First-principles data

In the lab, undoped HfO2 (phase not stated) shows a band gap of 5.8 eV (approximate). Calculations on a Pd-on-Hf substitution in cotunnite hafnia [#62] (sublattice concentration 1/8) with SCAN0 yield a computed widest gap near the Fermi level of 4.430 eV and a computed gap between filled and empty levels of 4.430 eV.

With mBEEF, we obtain for a (112̄0)-oriented surface of hafnium carbide Hf₂C [#166] (4.9 Å thin film) (remark: doubtful: it includes the strain energy of another functional's geometry) a surface energy of 2.68 J/m².

Calculations on Ba₅Se₃STe [#8] with HSE06 yield a volume of 37.2 Å³ per atom.

Calculations on a vanadium-on-Ge substitution in A15 niobium-germanium (sublattice concentration 1/8) with r2SCAN yield a lattice constant a of 5.146 Å, a mean distance from the doped site to its 12 nearest neighbours of 2.870 Å and a change in volume per atom of -0.055 %.

With optB86b-vdW, we obtain for a neutral vacant Cu site (16-fold site) in Sc-Cu compound ScCu₅ [#216] (supercell size: 48 atoms, chemical potential limit: Cu-rich) (remark: doubtful: it includes the strain energy of another functional's geometry) a formation energy of 1.38 eV.

With N12-SX, we obtain for a sheet of CuGeO3 an electron affinity of 4.47 eV.

Calculations on Ge substituting for In (next to 3 Ag, 12 Cu and 1 In) in AgCu8In3 [P3m1] (1 in 9) with r2SCAN yield a substitution energy of 0.87 eV.

Calculations on the titanium tin oxide Ti₆Sn₂O [#164] with SevenNet-l3i5 (machine-learned potential) (remark: without LO-TO splitting) yield a highest zone-center phonon frequency of 367 cm⁻¹.

With HSE06, we obtain for the Ca-Pd-Zn compound Ca₂Pd₂Zn [#12] a volume of 21.8 Å³ per atom.

With PBEsol, we obtain for a neutral vacant Y site in a sheet of YHBrI (36-atom supercell, elemental reference states) a formation energy of 9.33 eV.

With HSEsol, we obtain for the (110) surface of ZrAu2Al [Fm-3m] (9.3 Å film) a computed band gap of 0.00 eV.

With PBEsol, we obtain for a Sr-on-K substitution (8-fold site) in potassium phosphide K₂P₃ [#70] (sublattice concentration 1/16) a substitution energy of -0.34 eV.

With PBEsol+DMFT, we obtain for VWAsP [#31] a computed band gap of 0.00 eV.

With optB88-vdW, we obtain for an Ag-on-Mn substitution (next to 4 Al and 4 Mn) in Mn-Co-Al compound Mn₂CoAl [#216] (x_Ag = 12.5%) (remark: doubtful: the moment doesn't fit the electron count, so bands are partly filled on this k-mesh) a net spin moment of the cell of 24.37 μB and a largest spin moment on one atom of 2.892 μB.

Calculations on the potassium manganese hydride K₃MnH₅ [#140] with AM05 (remark: not the ground state) yield a largest spin moment on one atom of 4.102 μB.

Calculations on the Au-Ag compound Au₇Ag₂ [#162] with PBEsol (remark: doubtful) yield a density of states within about 0.4 eV of the Fermi level of 0.332 states/eV per atom.

Calculations on Na2AgAsS4 [Pmn21] with PBEsol yield a hole mass (harmonic mean over directions) of 1.100 m_e, a median energy of the optical transitions of 5.071 eV and an energy of mixing from Ag3AsS4 and Na3AsS4 in the Pmn21 structure of 4.082 meV/atom.

Calculations on the indium gallium aluminum antimonide In₄GaAlSb₆ [#156] with PBEsol yield a shear modulus (Hill average) of 22.35 GPa, a Young's modulus (Hill average) of 57.55 GPa, an elastic constant C11 of 78.60 GPa, an elastic constant C12 of 30.76 GPa and an elastic constant C13 of 25.78 GPa.

Calculations on a Te-on-P substitution (next to 1 Si) in ZrSiP₂ [#1] (sublattice concentration 1/14) with HSE06 yield a substitution energy of 1.80 eV.

Calculations on a Ge-on-In substitution (next to 2 In and 10 Sr) in strontium indium oxide Sr₇In₃O₂ [#10] (sublattice concentration 1/6) with HSE06 yield a density of states within about 0.4 eV of the Fermi level of 0.244 states/eV per atom.

With r2SCAN, we obtain for a Cu-on-Mg substitution in magnesium lanthanum oxide MgLa₂O₄ [#64] (sublattice concentration 1/4) a lattice constant a of 5.466 Å, a lattice constant b of 12.64 Å, a lattice constant c of 5.570 Å, a mean distance from the doped site to its 4 nearest neighbours of 1.930 Å and a change in volume per atom of 0.037 %.

With r2SCAN, we obtain for a (110)-oriented surface of calcium yttrium selenide CaY₂Se₄ [#74] (11.6 Å thin film) an electron affinity of 3.46 eV.

Calculations on the indium aluminum arsenide InAl₂As₃ [#31] with HSE06 yield a computed widest gap near the Fermi level of 1.672 eV and a computed gap between filled and empty levels of 1.672 eV.

With PBEsol, we obtain for YIr2GaSi [P4/nmm] a bulk modulus of 179 GPa.